DFT results

Q: What does PBE0-D3(BJ)//ωB97X-D3(BJ) give for the gas-phase dissociative electron attachment e⁻ + MoO2Cl(OiPr) → MoOCl(OiPr) + O⁻ (remark: not checked against measurements)?
A: The 0 K thermochemical threshold energy is 4.77 eV.

Task: estimate the r²SCAN result for an In atom (bonded to 4 O and 1 H; to 5 O without the defect; 1.92 Å from the defect) at an O vacancy holding one H (charge +1; as H on metal; the missing O was bonded to 2 In and 1 Ga; nearest metals In at 2.0 Å, In at 2.2 Å, Ga at 2.9 Å, Ga at 3.1 Å and Zn at 3.2 Å) in amorphous InGaZnO4 of low density (5.53 g/cm³) (remark: not checked against measurements; a learned potential made the glass; without the cell's charged background, about 0.2 eV higher per unit of positive charge; with the core hole its sign may differ).
Answer: In 1s BE shift (initial state only) vs. mean In BE of the defect-free film 0.44 eV and initial-state chemical shift of the In 1s XPS binding energy from the same atom's defect-free value 0.16 eV